First-principles data

Calculations on the osmium rhenium oxide OsReO6 [#123] with r2SCAN yield a net moment of 0.0 μB per atom.
Calculations on the cerium chromium osmium oxide CeCrOsO6 [#149] with r2SCANh yield a net moment of 0.0 μB per atom.
Calculations on AlB3O6 [#109] with PBE yield a net moment of 0.0 μB per atom.
With r2SCAN, we obtain for the Mn-Ni-Ru-Ga compound Mn2Ni3RuGa2 [#160] a net moment of 1.2 μB per atom.
Calculations on the lanthanum bismuth telluride LaBiTe3 [#160] with rev-vdW-DF2 yield a net moment of 0.0 μB per atom.
Calculations on the manganese tantalum nitride MnTaN [#129] with r2SCAN yield a net moment of 0.0 μB per atom.
Calculations on the Pt-Al compound Pt2Al [#12] with PBE yield a net moment of 0.0 μB per atom.
Calculations on SrCdAsH [#166] with r2SCANh yield a net moment of 0.0 μB per atom.